According to r2SCAN+rVV10, mullite-type Al4Bi2O9 has a ground-state exciton binding energy including lattice screening of 0.1334 eV, a lowest-exciton radius r_exc including lattice polarization of 5.3 angstrom, a relative reduction in binding energy of the lowest exciton (direct or indirect) due to ionic screening of 67 % and an upper phonon energy cutoff capturing nine-tenths of the lattice contribution to screening of 104 meV.